First-principles data

r²SCAN predicts that orthorhombic AlGa3Ba2 [#69] has a compression modulus of 41 GPa.

r²SCAN predicts that tetragonal AuZr2HfN [#123] has a compression modulus of 175 GPa.

r²SCAN gives tetragonal Ga5IrLa [#123] a compression modulus of 92 GPa.

r²SCAN gives tetragonal AuCoSc2C [#123] a compression modulus of 135 GPa.

r²SCAN predicts that tetragonal AlGaSr4 [#123] has a compression modulus of 21 GPa.

r²SCAN gives tetragonal GaZn7Ca2 [#115] a compression modulus of 62 GPa.

r²SCAN gives CuZnMo2O8 [P1] a compression modulus of 68 GPa.

r2SCAN+U predicts that trigonal PtFeSbO6 [#163] has a compression modulus of 192 GPa.

r²SCAN gives monoclinic ScGdGe2O7 [#5] a compression modulus of 131 GPa.

r²SCAN predicts that orthorhombic AlPdPt2 [#69] has a compression modulus of 216 GPa.

r²SCAN gives tetragonal Ga3Au4MgLa2 [#115] a compression modulus of 91 GPa.

r²SCAN predicts that GaHf4S8 [R-3m] has a compression modulus of 26 GPa.

r2SCAN+U gives MgTi11O20 [Cm] a compression modulus of 175 GPa.

r²SCAN predicts that orthorhombic NiFeY [#74] has a compression modulus of 103 GPa.

r²SCAN predicts that orthorhombic W2Nb [#69] has a compression modulus of 267 GPa.

r²SCAN predicts that cubic InRuNb6 [#200] has a compression modulus of 190 GPa.

r²SCAN gives monoclinic Cu4Sr3Si2 [#12] a compression modulus of 55 GPa.

r²SCAN predicts that tetragonal MgP2 [#96] has a compression modulus of 58 GPa.

r2SCAN+U gives rhombohedral MoVF6 [#148] a compression modulus of 31 GPa.

r²SCAN gives tetragonal Co5Fe11 [#123] a compression modulus of 197 GPa.

r²SCAN predicts that Ba6PdPtAu [P-31c] has a compression modulus of 20 GPa.

r2SCAN+rVV10 predicts that double perovskite cesium sodium yttrium chloride has a compression modulus of 25 GPa.

r2SCAN+U gives triclinic Fe2Ti3VP6O24 [#1] a compression modulus of 140 GPa.

r²SCAN gives tetragonal ZnRhCaGe2 [#119] a compression modulus of 92 GPa.

r²SCAN predicts that rhombohedral Y2PSe [#166] has a compression modulus of 86 GPa.

r²SCAN predicts that rhombohedral Al3Mo2V2 [#166] has a compression modulus of 181 GPa.

r²SCAN gives tetragonal ZnSr2Ba [#139] a compression modulus of 15 GPa.

r²SCAN predicts that Y3RhGa3Si2 [P-62m] has a compression modulus of 102 GPa.

r²SCAN gives orthorhombic MnCr5V6 [#71] a compression modulus of 131 GPa.

r²SCAN predicts that tetragonal Al4Ni3Mn [#123] has a compression modulus of 138 GPa.

r²SCAN predicts that orthorhombic Ga4Mg2Sr [#71] has a compression modulus of 50 GPa.

r²SCAN gives tetragonal Rh3WTi4 [#123] a compression modulus of 202 GPa.